DFT results

- KLiPa2S6 in R3: r²SCAN+rVV10 shifted to the HSE06 gap theoretical offset of the absorption onset above the band gap 0.00 eV, threshold energy for direct absorption of 10 per micrometer 2.56 eV, direct absorption coefficient at 589 nm 0.00 per μm, photovoltaic efficiency limit of a 0.5 μm film from direct optical transitions 11.8 %
- ZnMnSnO4 in #91: r²SCAN+U size of the spin moment per manganese atom with spin-orbit interaction included 4.22 μ_B